{"formula": "C3Si2Ti", "sg": "I-4m2", "case": "(001) in-plane biaxial strain of -2%", "xc": "PET-OMat-S (machine-learned potential)", "E_strained − E_unstrained [meV/atom]": 9.574, "mean in-plane normal stress in the tension-positive convention [GPa]": -6.921}